Computed values

## C vacancy near the interface of SiO2 on 4H-SiC(1-100), in 4H-SiC, d = 5.6 Å from interface 1, site CN = 4 (Si)
DFT-HSE06 results
remark: one site in one model; not converged with the cell's size; an unsure charge correction; this method missed its lab check
0/-3 trap level above the valence band edge of 4H-SiC: 2.42 eV
ε(0/-3) relative to the conduction band minimum of 4H-SiC, measured downward: 0.72 eV
ε(0/-3) − E_VBM, a-SiO2: 4.57 eV
conduction band minimum of amorphous SiO2 minus the (0/-3) charge transition level: 2.90 eV
-3/-4 trap level above the valence band edge of 4H-SiC: 2.63 eV
ε(-3/-4) relative to the conduction band minimum of 4H-SiC, measured downward: 0.50 eV